Calculated properties

tetragonal perovskite O₃PbTi (+2.4% biaxial strain in the (100) plane) was studied in PBE (remark: doubtful: it includes the strain energy of another functional's geometry), where its strain energy per atom equals -5.337 meV atom⁻¹.
Within PET-OMat-S (machine-learned potential), CaCu3Ti4O12 [Im-3] (+0.75% biaxial strain in the (111) plane) is found to have a strain energy per atom of 1.274 meV atom⁻¹ and a ⟨σ_∥⟩ (tension positive) of 2.588 GPa.
Si2GeO6 [C2] (+1.2% biaxial strain in the (001) plane) was studied in PBEsol, where its strain energy per atom equals 0.626 meV atom⁻¹ and its ⟨σ_∥⟩ (tension positive) equals 0.877 GPa.
Within PBEsol, wurtzite MgTe [P6₃mc, hexagonal] (+2% biaxial strain in the (11-20) plane, other dimensions held) is found to have a strain energy per atom of 6.419 meV atom⁻¹ and a ⟨σ_∥⟩ (tension positive) of 1.506 GPa.